hybrid DFT (HSE06) run on monoclinic Mg3(BO3)(OH)2F (space group P21/m) finished: calculated least direct gap = 5.89 eV